DFT results

Crystal; System; Theory; Remark; Result
TiO₂:In,Li (rutile, 1 In_Ti + 1 Li_i in 16 f.u.); lowest in energy of the arrangements tried, relaxed to σij = 0, P1 space group, indexed on the ideal rutile cell with a ≤ b; PBEsol on r2SCAN+rVV10 geometries; "not checked against measurements; the rutile cell can't hold a distortion that may lower it"; "mean Born effective charge of Ti along a 5.81 e; mean Born effective charge of Ti along b 5.94 e; mean Born effective charge of Ti along c 7.26 e; mean Born effective charge of In along a 3.92 e; mean Born effective charge of In along b 3.89 e; mean Born effective charge of In along c 4.00 e"
(Ca, Hf) co-substituted perovskite BaTiO₃ (2 Ca on Ba sites and 2 Hf on Ti sites per 8 formula units); single SQS, zero stress, space group Cm, pseudocubic a ≤ b ≤ c; PBEsol on r2SCAN+rVV10 geometries; not checked against measurements; "mean Born effective charge of Ti along a 6.15 e; mean Born effective charge of Ti along b 6.15 e; mean Born effective charge of Ti along c 5.21 e; mean Born effective charge of Hf along a 6.55 e; mean Born effective charge of Hf along b 6.55 e; mean Born effective charge of Hf along c 5.90 e"